## GaV4SiC2 in P-6m2
r2SCAN results
imaginary part of the interband dielectric function at 3 eV: 13
imaginary part of the interband dielectric function at 5 eV: 14

## LiIO3 in Pna21
r2SCAN results
dE_g/dP: -15.5 meV/GPa
calculated volume deformation potential of the band gap aV: 0.51 eV
calculated V(∂Eg^dir/∂V): 0.52 eV
bulk modulus: 33.3 GPa
experiment: LiIO3 (P63): bulk modulus = 33.5 GPa